DFT results

TM predicts that trirutile MnSb2O6 (remark: not the ground state; doubtful: it includes the strain energy of another functional's geometry) has an energy of formation of -1.63 eV per atom.

GGA-PBEsol gives thiospinel Cr2CuS4 (initial space group Fd-3m) a calculated band gap of 0.00 eV. In experiments on it, the band gap is 0 eV (spinel, metallic, no gap).

rSCAN predicts that Al2Ga2AsSb3 [Fmm2, No. 42] (Amm2 atomic arrangement) (remark: doubtful: it includes the strain energy of another functional's geometry) has an energy of formation of -0.31 eV per atom.

MACE-MPA-0 (machine-learned potential) predicts that ZrMo2S4Te2 [P-3m1, No. 164] (remark: doubtful: it includes the strain energy of another functional's geometry) has an energy of formation of -0.69 eV per atom.

HSE gives an isolated sheet of magnesium chloride MgCl2 (in-plane ε_xx = ε_yy = +1%) a mean distance to the nearest neighbour of 2.514 Å, a height between the outermost atoms of 2.692 Å, a shortest distance from Cl to its first shell of neighbours of 2.514 Å and a longest distance from Cl to its first shell of neighbours of 2.514 Å.

MACE-MPA-0 (machine-learned potential) gives the vanadium molybdenum carbide V3MoC4 [I4/mmm, No. 139] a shear modulus (Hill average) of 180.7 GPa, a Young's modulus (Hill average) of 462.0 GPa, a highest zone-centre vibration of the computed cell of 631.7 cm⁻¹, an energy relative to the P4/mmm order of -1.770 meV/atom, a Poisson's ratio (Hill average) of 0.278 and a longitudinal speed of sound in a polycrystal of 9.454 km/s.

r²SCAN predicts that BaBF5 [Pmn21] (+0.5% biaxial strain in the (001) plane) has a volume of 13.6 Å³ per atom.

PET-MAD-S 1.6 (machine-learned potential) gives the indium gold antimonide InAu2Sb [P4/mmm, No. 123] ([100] axis strained uniaxially by -0.5%) a volume of 23.1 Å³ per atom.

GGA-PBEsol gives SrInB2O6 [R-3] a density of states within about 0.2 eV of the Fermi level of 0.554 states/eV per atom.

r²SCAN predicts that YPb2 [Cmcm] has a density of states within about 0.2 eV of the Fermi level of 0.463 states/eV per atom.

MACE-MPA-0 (machine-learned potential) predicts that Cd2Mg2SeTe3 [P3m1] has a lowest optical phonon at the zone centre (negative if imaginary) of 24.03 cm⁻¹.

r2SCAN+D3(BJ) gives BiSb3P4Se4 [P1, No. 1] (remark: without LO-TO splitting) a top optical phonon of 412 cm⁻¹.

WC predicts that the gallium antimonide GaSb [I-4m2, No. 119] (remark: doubtful: it includes the strain energy of another functional's geometry) has an energy relative to the wurtzite structure of 118.1 meV/atom.

OFR2 predicts that Fe6Si [R-3m] (at 7.5 GPa) has a density of states within about 0.2 eV of the Fermi level of 0.831 states/eV per atom, a spin polarisation near the Fermi level of 27.19 % and a largest spin moment on one atom of 2.256 μB.

WC gives the gold copper antimonide Au2CuSb [P4/mmm, No. 123] a density of states within about 0.2 eV of the Fermi level of 0.338 states/eV per atom and a mean Fermi velocity of 7.847 10⁵ m/s.

TASK predicts that RbAlS2 [C2/c] has a mean electron mass of 0.76 electron masses.

v2-sregTM predicts that MoZrSe2Te2 [P-3m1, No. 164] (remark: doubtful) has a density of states within about 0.2 eV of the Fermi level of 0.549 states/eV per atom.

PBEsol+SOC gives intermetallic HfAl2Ga6 [P6/mmm, No. 191] (remark: doubtful: the k-mesh, or the interpolation on it, may be too coarse) a density of states within about 0.2 eV of the Fermi level of 0.427 states/eV per atom.

GGA-PBEsol gives intermetallic FePt3Pd12 [P4/mmm, No. 123] (with the lattice vectors of FePt3Ni12) a spin polarisation near the Fermi level of -3.41 %.

r²SCAN predicts that intermetallic Pd12AuSn3 [P4/mmm, No. 123] has a volume of 16.0 Å³ per atom.

HSE predicts that PbCu2O3 [Pmmn] has a calculated band gap of 0.00 eV.

GGA-PBEsol gives an isolated sheet of SnCdSeTe (in-plane ε_xx = ε_yy = +1%) (remark: doubtful) an ionization potential of 4.91 eV.

HSE predicts that stannite HgCu2GeS4 [I-42m, No. 121] has a calculated smallest direct gap of 1.177 eV. In experiments on HgCu2GeS4 (high-temperature orthorhombic, Pmn21), the band gap is 1.6 eV.

MS-PBEl predicts that intermetallic CoAl6 [R-3m, No. 166] (FM) has a net moment of 0.10 μB per atom.

r2SCAN+D3(BJ) gives V3TeSe [Cmcm, No. 63] (remark: doubtful) a density of states within about 0.2 eV of the Fermi level of 0.776 states/eV per atom.

GGA-PBEsol gives SrTe3 [P-421m] a bulk modulus of 36 GPa.

GGA-PBEsol gives HfCoNiSi3 [R3m] (+1.5% biaxial strain in the (0001) plane) a volume of 14.6 Å³ per atom.

PET-OMAD-S+D3(BJ) (machine-learned potential) gives HgAu2GeS4 [I-42m, No. 121] a volume of 21.6 Å³ per atom.

LDA predicts that intermetallic PtAl4Pb [P4/mmm, No. 123] has an energy of formation of -0.31 eV per atom.

SOGGA gives intermetallic RuNiPtIn [F-43m, No. 216] a net moment of 0.37 μB per atom.

GGA-PBEsol gives the cesium potassium chromium telluride CsK2Cr3Te6 [C2/m, No. 12] (ISPIN = 1) an energy relative to the ferromagnetic start of 994.2 meV per Cr atom.

r²SCAN gives the tantalum germanide TaGe2 [Pnma, No. 62] (with the lattice vectors of MoGe2) a mean distance to the nearest neighbour of 2.568 Å and a mean distance from the Ta site to its 9 nearest neighbours of 2.677 Å.